DFT results

Ti5Te4 (I4/m), no spin by r2SCAN+rVV10 → E_form -0.79 eV/atom
CuNi₂O₄ (Fd3̄m, no. 227) by r²SCAN → E_form -1.00 eV/atom
SiS (Pnma) by r2SCAN+rVV10 → E_form -0.12 eV/atom
V₂Te₃ (R3̄c, no. 167) by r2SCAN+rVV10 → E_form -0.55 eV/atom
Ni3N (Pm-3m) by r²SCAN → E_form 0.24 eV/atom; vs experiment: Ni3N (P6322): formation enthalpy = 0.85 kJ/mol (298 K)
Bi2MgTe4 (R-3m) by r2SCAN+rVV10 → E_form -0.48 eV/atom
chalcopyrite ZnGeSb₂ by HSE06+D3 → E_form 0.01 eV/atom
antiperovskite Ti₃InC (Pm3̄m, no. 221) by r²SCAN → E_form -0.65 eV/atom
Mg₂VO₄ (I4₁/amd, no. 141) by r2SCAN+U → E_form -2.79 eV/atom
Lu₂Co₂Cl (P6₃/mmc, no. 194) by r²SCAN → E_form -0.76 eV/atom
NdNiRu (Imma) by r²SCAN → E_form -0.24 eV/atom
ZnSnF6 (R-3) by r2SCAN+rVV10 → E_form -2.73 eV/atom
Cd₂Sn₂Sb₃N (C2, no. 5) by r²SCAN → E_form 0.07 eV/atom
Ni₂O(SO₄) (I4₁/amd, no. 141) by r2SCAN+U → E_form -1.38 eV/atom
Ta₆AlSb (Pm3̄, no. 200) by r²SCAN → E_form -0.16 eV/atom
Hf₂Ta₂Al₃ (P6/mmm, no. 191) by r²SCAN → E_form -0.41 eV/atom
ZrSnTe₄ (Cmc2₁, no. 36) by r2SCAN+rVV10 → E_form -0.64 eV/atom
SrMo₂TeO₉ (P2₁, no. 4) by r²SCAN → E_form -2.15 eV/atom
Na₃InCl₆ (P3̄1c, no. 163) by r2SCAN+rVV10 → E_form -1.88 eV/atom
Rh₅Ga₂As (Pbam, no. 55) by r²SCAN → E_form -0.55 eV/atom
RbCdGeAs2 (P-1) by r2SCAN+rVV10 → E_form -0.40 eV/atom
copper germanide (P6₃/mmc, no. 194) by r²SCAN → E_form 0.02 eV/atom
Sc₂Ni (Fd3̄m, no. 227) by r²SCAN → E_form -0.32 eV/atom
Nb₂CoB₂ (Immm, no. 71) by r²SCAN → E_form -0.64 eV/atom